DFT results

We ran r2SCAN on oxygen vacancy near the a-ZrO₂/a-Al₂O₃ interface (distance from interface 1 into the amorphous ZrO₂: 1.8 Å) (remark: one site in one model; shallow levels aren't counted; a lower structure may be missing) and found that its stable charge state at the VBM of amorphous ZrO₂ is 2 e and its q at E_F = E_CBM of amorphous ZrO₂ is 0.00 e.